{"compound": "second transition state in the aqueous cleavage of the Zr-O bond of Zr(OSiH3)2(OH)-OSiH3 (a cluster model of a silicate of Zr) by H2O2 (keeping its O-O bond)", "system": "3 further explicit waters, etchant at 1 mol/L, a path on which the metal first binds the new group; at this point: 2 H transfers", "method": "B3LYP-D4/C-PCM", "Zr(central)–O(leaving) bond length [angstrom]": 2.028, "magnitude of the imaginary vibrational frequency [cm⁻¹]": 487}